formula & space group & method & remark & ΔH_mix relative to Te2As2Se (R-3m) and Te2P2Se (R-3m) [meV/atom] \\
\hline
Te2AsPSe & C2/m & PET-OMAD-S+D3(BJ) (machine-learned potential) & doubtful: the cell and its end members may not have kept one structure & 11.99 \\